Calculated properties

Q: What does optB88-vdW give for AuCu3-type YSn3 in No. 221 ([111] axis strained uniaxially by -2.4%)?
A: The lowest optical phonon frequency at Γ (imaginary shown as negative) is 66.67 cm-1.

Task: estimate the PBE+D3 result for S1 Sb4 Se1 in No. 164 (in the Bi4SeS lattice) (remark: doubtful).
Answer: mean density of states in a window of roughly ±0.4 eV centred on E_F 0.452 states/eV per atom